We ran mBJ on LiMnAs (R-3m, #166) and found that its theoretical difference between the lowest direct gap and the fundamental band gap in mBJ is 0.60 eV. When AgHgGaSe3 (C2221) is calculated with mBJ, the theoretical difference between the lowest direct gap and the fundamental band gap in mBJ is 0.03 eV. We ran mBJ on Sc8O11 (P-1) and found that its theoretical difference between the lowest direct gap and the fundamental band gap in mBJ is 0.00 eV. We ran mBJ on SrHgSiS4 (Ama2, #40) and found that its theoretical difference between the lowest direct gap and the fundamental band gap in mBJ is 0.40 eV.